{"compound": "orthorhombic Ba3HfTi2O9", "space_group": "#25", "system": "neutral Ba-site vacancy (site 2 of 2), simulation box of 30 atoms", "method": "DFT (r2SCAN)", "net spin moment of the cell [μB]": 2, "largest spin moment on one atom [μB]": 0.408}
{"compound": "GeBi2Te4", "system": "neutral Bi-site vacancy (site 2 of 2) in a sheet, supercell of 28 atoms at an in-plane biaxial strain of +1%", "method": "DFT (PBE)", "remark": "doubtful: the moment doesn't fit the electron count, so bands are partly filled on this k-mesh", "net spin moment of the cell [μB]": 0.785, "largest spin moment on one atom [μB]": 0.142}